Simulation summary

PBEsol run on Ti2Ru3P2 (R3m) (remark: doubtful) finished: mean electronic relative permittivity = 27.28, long-wavelength refractive index (mean over directions) = 5.223
PBEsol run on MgSSeZn (Pna21, orthorhombic) finished: mean electronic relative permittivity = 5.410, long-wavelength refractive index (mean over directions) = 2.326
r²SCAN+D3(BJ)-ATM run on La2NaO6Ta (P21/c, monoclinic) finished: mean electronic relative permittivity = 4.197, long-wavelength refractive index (mean over directions) = 2.049
r²SCAN+D4 run on AlBGa2P4 (Amm2, orthorhombic), -1.5% uniaxial strain along [010] (remark: doubtful) finished: mean electronic relative permittivity = 9.236, long-wavelength refractive index (mean over directions) = 3.039
PBEsol run on Be2Hg2MgS5 (Imm2, orthorhombic) (remark: doubtful) finished: mean electronic relative permittivity = 7.047, long-wavelength refractive index (mean over directions) = 2.655
PBEsol run on CdMg2Se3 (Cc, monoclinic) finished: mean electronic relative permittivity = 5.491, long-wavelength refractive index (mean over directions) = 2.343
PBEsol run on Sr5SeS3Te (Cm) finished: mean electronic relative permittivity = 5.270, long-wavelength refractive index (mean over directions) = 2.296
SOGGA11 run on Sn2TaNbO7 (Cm) finished: mean electronic relative permittivity = 6.358, long-wavelength refractive index (mean over directions) = 2.522
r²SCAN+D3(BJ)-ATM run on TeZn (I4/m, tetragonal) finished: mean electronic relative permittivity = 6.557, long-wavelength refractive index (mean over directions) = 2.561; vs expt.: TeZn (cubic, F-43m): refractive index = 2.684 (at 10000 nm); TeZn (zincblende, F-43m): electronic permittivity = 7.3
PBEsol run on C3Mg2N6Zn (C2/m, monoclinic) finished: mean electronic relative permittivity = 3.899, long-wavelength refractive index (mean over directions) = 1.975
PBEsol run on BBr2Cd2O3Rb (R32, rhombohedral) finished: mean electronic relative permittivity = 2.727, long-wavelength refractive index (mean over directions) = 1.651, birefringence (extraordinary less ordinary index) = 0.036
r2SCAN run on AsBiO6Sr (P312, trigonal) finished: mean electronic relative permittivity = 3.820, long-wavelength refractive index (mean over directions) = 1.954, birefringence (extraordinary less ordinary index) = -0.320
r2SCAN run on Au2Rb2Te4Th (C2/m, monoclinic) (remark: doubtful) finished: mean electronic relative permittivity = 6.567, long-wavelength refractive index (mean over directions) = 2.563
PBEsol run on zinc-blende AlP (F-43m) finished: mean electronic relative permittivity = 8.321, long-wavelength refractive index (mean over directions) = 2.885, birefringence (extraordinary less ordinary index) = 0.000; vs expt.: electronic permittivity = 7.5 (300 K), refractive index = 3.1 (sphalerite, 298 K, far infrared, below TO phonon (static))
r2SCAN run on AgAlCaMgS4 (I-4, tetragonal) finished: mean electronic relative permittivity = 4.367, long-wavelength refractive index (mean over directions) = 2.090, birefringence (extraordinary less ordinary index) = -0.085
PBEsol run on TlHfS2Cl (P21/m), +1.5% uniaxial strain along [010] (remark: doubtful) finished: mean electronic relative permittivity = 7.025, long-wavelength refractive index (mean over directions) = 2.650
r2SCAN run on Bi2ClInS4 (C2/m, monoclinic) finished: mean electronic relative permittivity = 8.343, long-wavelength refractive index (mean over directions) = 2.889
SOGGA run on Cs2I4Se (I4/mmm, tetragonal), +1.2% biaxial strain in the (001) plane finished: mean electronic relative permittivity = 3.673, long-wavelength refractive index (mean over directions) = 1.916
r2SCAN run on Al2SiGeP2 (Cm) (remark: doubtful) finished: mean electronic relative permittivity = 9.354, long-wavelength refractive index (mean over directions) = 3.058
PBEsol run on low-pressure BMg3N3, +3% uniaxial strain along [1-100] (remark: doubtful) finished: mean electronic relative permittivity = 4.260, long-wavelength refractive index (mean over directions) = 2.064
r2SCAN run on Ge2PdPtTi2 (P-4m2, tetragonal) (remark: doubtful) finished: mean electronic relative permittivity = 18.68, long-wavelength refractive index (mean over directions) = 4.322
PBEsol run on As2Mg6NP (Fm-3m, cubic) (remark: doubtful) finished: mean electronic relative permittivity = 13.51, long-wavelength refractive index (mean over directions) = 3.675
r²SCAN+D3(BJ) run on Au2Ga2S3Se (Cm, monoclinic) finished: mean electronic relative permittivity = 6.548, long-wavelength refractive index (mean over directions) = 2.559
HLE16 run on CsLiO2Zn (I-4m2, tetragonal) finished: mean electronic relative permittivity = 3.023, long-wavelength refractive index (mean over directions) = 1.739, birefringence (extraordinary less ordinary index) = -0.034